{"compound": "Ag2CuVTe4", "space_group": "P-42m", "system": "Co replacing Cu (Co_Cu), 1 in 4", "method": "PET-OMat-S (machine-learned potential)", "energy of substitution [eV]": 0.34}
{"compound": "MnFe2C", "space_group": "P21/c", "method": "PBEsol+DMFT", "largest lasting magnetic moment of any d shell in the paramagnetic regime [Bohr magnetons]": 0.594, "largest equal-time local magnetic moment of any d shell [Bohr magnetons]": 2.075, "quasi-particle mass in units of the bare band mass": 1.654}
{"compound": "ordered Al0.5Ga0.5Se", "space_group": "Cm", "method": "LDA", "V/N [Å^3/atom]": 23.7}
{"compound": "MgZrRhZn", "space_group": "F-43m", "system": "Sn replacing Mg (Sn_Mg), 1 in 8", "method": "r²SCAN", "energy of substitution [eV]": -0.33}